Simulation summary

| Crystal | Symmetry | System | Theory | Ionization potential [eV] |
|---|---|---|---|---|
| tetragonal PbRuO₄ (100) surface | P4̄2₁m, #113 | 4.7 Å thick film | DFT (PBE) | 5.35 |